According to r2SCAN, tetragonal CuNb4Si(100) surface in P4/mcc (terminated by Cu over Nb and, on the other side, terminated by Nb over Nb and Si) has a surface energy averaged over both terminations of 2.47 J/m2 and an average isotropic surface stress (positive = tensile) of 3.8 N/m.